Q: What does r²SCAN give for the (110) surface of CrB-type ScSi (space group Cmcm) (ending in Sc over Si)?
A: The out-of-plane displacement of outer scandium atoms (positive away from the slab centre) is -0.27 Å.

Task: estimate the r²SCAN result for the (11-24) face of AgSbTeO6 (space group P-31c, #163) (terminated by O over AgSbTeO4).
Answer: surface formation energy 0.90 J m-2

Q: What does r²SCAN with HSE06 band edges give for inverse spinel Mg2SnO4 (space group Imma, #74)?
A: The Fermi-level limit for hole doping measured upward from the top of the valence band is 1.79 eV and the depth of the n-type pinning level below EC is -0.02 eV.

Task: estimate the r²SCAN+rVV10 with HSE06 band edges result for Cd on the Er site in CsErCdTe3 (space group Cmcm, #63) (at the allowed chemical potentials that minimize its formation energy) (remark: further charges may be stable).
Answer: formation energy for EF in the middle of the band gap 0.12 eV